First-principles data

With PBE0-D3(BJ), we obtain for the gas-phase reaction SiHMe3 + NH3 → SiHMe2(NH2) + CH4 (remark: not checked against measurements; the barrier from the reactants' complex may be much higher) a single-step enthalpy barrier at 298 K from separated reactants of 197.0 kJ/mol and an Eyring activation entropy of one step at 298 K and 1 bar, with separated reactants as reference of -135 J/(mol K).

Calculations on the gas-phase protolysis Rh(C2H4)2Cp + CH3OH → Rh(C2H4)2(CH3O) + CpH with PW6B95-D3(BJ)//ωB97X-D3(BJ) (remark: the same calculation in ωB97M-V missed its lab check on activation energies; the saddle lies below the separated products) yield an enthalpy barrier at 298 K with respect to the free reactants on the singlet potential energy surface of 125.7 kJ/mol.

Calculations on the gas-phase reaction MoBr5 + SiH4 → MoHBr4 + SiH3Br with CCSD(T)//PBE0-D3(BJ) (remark: not checked against measurements) yield a single-step enthalpy barrier at 298 K from separated reactants of 49.7 kJ/mol.

Calculations on the gas-phase reaction GaCp + H2O → Ga(OH) + CpH with ωB97M(2)//PBE0-D3(BJ) (remark: not checked against measurements; the barrier from the reactants' complex may be much higher) yield a single-step enthalpy barrier at 298 K from separated reactants of 79.7 kJ/mol.

Calculations on the gas-phase reaction Ir(Me-amd)(CO)2 + NH3 → Ir(NH2)(CO)2 + HMe-amd (Me-amd: N,N'-dimethylacetamidinato) with ωB97M(2)//PBE0-D3(BJ) (remark: not checked against measurements; the saddle lies below the separated products; the reactants first form a complex; the barrier from the reactants' complex may be much higher) yield a single-step enthalpy barrier at 298 K from separated reactants of -14.7 kJ/mol.

With ωB97M-V//ωB97X-D3(BJ), we obtain for TiI4 + H2O2 → Ti(OOH)I3 + HI (gas-phase protonolysis) (remark: this method missed its lab check on activation energies) an enthalpy barrier at 298 K with respect to the free reactants on the singlet potential energy surface of 7.0 kJ/mol.

With CCSD(T)//PBE0-D3(BJ), we obtain for the gas-phase reaction Mo((CH3)3CN)2Cl2 → Mo((CH3)3CN)(NH)Cl2 + CH3C(CH2)CH3 (remark: the same calculation in ωB97M-V missed its lab check on main-group barriers) an enthalpy barrier at 298 K for one step of 246.2 kJ/mol.

Calculations on the gas-phase reaction Zr(NHEt)(NMe2)3 → Zr(NH2)(NMe2)3 + C2H4 with CCSD(T)//PBE0-D3(BJ) (remark: not checked against measurements) yield a one-step enthalpic barrier at 298 K of 269.7 kJ/mol.

With ωB97M-V//ωB97X-D3(BJ), we obtain for the gas-phase reaction HfCp2Cl2 + Si(NH2)3 → HfCp2Cl + SiCl(NH2)3 (second reactant: a molecular model of a K centre, which is a threefold Si with an unpaired electron; surface modeled: silicon nitride) (remark: not checked against measurements; a far lower saddle may exist; strong spin-orbit coupling is left out) a H(TS) − H(separated reactants) at 298 K on the doublet (S = 1/2) surface of 14.9 kJ/mol.

Calculations on the gas-phase reaction SiMe3(NEt2) + NH3 → SiMe2(NH2)(NEt2) + CH4 with PBE0-D3(BJ) (remark: not checked against measurements; the barrier from the reactants' complex may be much higher) yield a single-step enthalpy barrier at 298 K from separated reactants of 203.6 kJ/mol and an Eyring activation entropy of one step at 298 K and 1 bar, with separated reactants as reference of -163 J/(mol K).

With ωB97M-V//ωB97X-D3(BJ), we obtain for the gas-phase reaction CoCp(CO) + Si(OH)(OSiH3)3 → CoH(OSi(OSiH3)3)Cp(CO) (second reactant: a molecular model of a lone silanol; surface modeled: silica) (remark: not checked against measurements) a TS enthalpy relative to isolated reactants (triplet surface, T = 298 K) of 107.7 kJ/mol.

Calculations on SiH2Cl2 + H2O2 → SiH2ClOOH + HCl (gas-phase protonolysis) with CCSD(T)//ωB97X-D3(BJ) (remark: the same calculation in ωB97M-V missed its lab check on activation energies; part of the path wasn't followed, so the barrier may be higher) yield an enthalpy barrier at 298 K with respect to the free reactants on the singlet potential energy surface of 71.2 kJ/mol.

With rev-vdW-DF2//PBE0-D3(BJ), we obtain for the gas-phase reaction BH2Br → BBr + H2 (remark: the same calculation in ωB97M-V missed its lab check on main-group barriers) an enthalpy barrier at 298 K for one step of 350.2 kJ/mol.

With CCSD(T)//PBE0-D3(BJ), we obtain for the gas-phase reaction CdMe2 + NH3 → CdMe(NH2) + CH4 (remark: not checked against measurements; a structure keeps a stray imaginary mode; the barrier from the reactants' complex may be much higher) a single-step enthalpy barrier at 298 K from separated reactants of 127.6 kJ/mol.

Calculations on the gas-phase reaction AlH2(Me-amd) → AlH2(CH3) + CH3NCNCH3 (Me-amd: N,N'-dimethylacetamidinate) with rev-vdW-DF2//PBE0-D3(BJ) (remark: the same calculation in ωB97M-V missed its lab check on main-group barriers; the saddle lies below the separated products; a bond opens before this saddle, over an unknown barrier) yield an enthalpy barrier at 298 K for one step of 226.3 kJ/mol.

With ωB97M-V//PBE0-D3(BJ), we obtain for the gas-phase reaction Pt(CH3)3Cp → Pt(CH3)Cp + C2H6 (remark: this method missed its lab check on main-group barriers) an enthalpy barrier at 298 K for one step of 188.7 kJ/mol.

Calculations on the gas-phase reaction Sn(NMe2)4 → SnH(NMe2)3 + MeN=CH2 with ωB97M(2)//PBE0-D3(BJ) (remark: not checked against measurements) yield a one-step enthalpic barrier at 298 K of 232.5 kJ/mol.

With ωB97M(2)//ωB97M-V, we obtain for the gas-phase reaction Hf(OMe)3(OEt) → HfH(OMe)3 + MeCHO (remark: not checked against measurements; the saddle lies below the separated products) a one-step enthalpic barrier at 298 K of 200.3 kJ/mol.

With r2SCAN-D4//PBE0-D3(BJ), we obtain for the gas-phase reaction Hf(NMe2)4 + NH3 → Hf(NH2)(NMe2)3 + HNMe2 (remark: not checked against measurements; the saddle lies below the separated products; the barrier from the reactants' complex may be much higher) a single-step enthalpy barrier at 298 K from separated reactants of 3.7 kJ/mol.

With PBE0-D3(BJ), we obtain for the gas-phase reaction SiH3(OtBu) → SiH2 + tBuOH (remark: not checked against measurements; the saddle lies below the separated products) a one-step enthalpic barrier at 298 K of 300.2 kJ/mol and a Δ‡S (one step, 298 K, 1 bar) of 0 J/(mol K).

Calculations on the gas-phase reaction HfCl4 + SiH(OSiH3)3 → HfHCl3 + SiCl(OSiH3)3 (second reactant: a molecular model of a hydride; surface modeled: silica) with PBE0-D3(BJ)//ωB97X-D3(BJ) (remark: not checked against measurements; the saddle lies below the separated products; another of the model's groups binds in the highest saddle, which may lie too low) yield an enthalpy barrier at 298 K with respect to the free reactants on the singlet potential energy surface of 51.6 kJ/mol.

With rev-vdW-DF2//PBE0-D3(BJ), we obtain for the gas-phase reaction Zn(C2H5)F → ZnHF + C2H4 (remark: the same calculation in ωB97M-V missed its lab check on main-group barriers) an enthalpy barrier at 298 K for one step of 221.0 kJ/mol.

Calculations on the formation of [Ir(SiH2Cl)(acac)Cl] from [Ir(acac)] and SiH2Cl2 by gas-phase oxidative addition (acac: acetylacetonate) with PW6B95-D3(BJ)//ωB97X-D3(BJ) (remark: the same calculation in ωB97M-V missed its lab check on activation energies) yield an enthalpy barrier at 298 K with respect to the free reactants on the singlet potential energy surface of -92.0 kJ/mol.

With PW6B95-D3(BJ)//ωB97X-D3(BJ), we obtain for the silyl-transfer reaction NbI5 + SiH4 → Nb(SiH3)I4 + HI in the gas phase (remark: not checked against measurements; the saddle lies below the separated products) an enthalpy barrier at 298 K with respect to the free reactants on the singlet potential energy surface of 81.1 kJ/mol.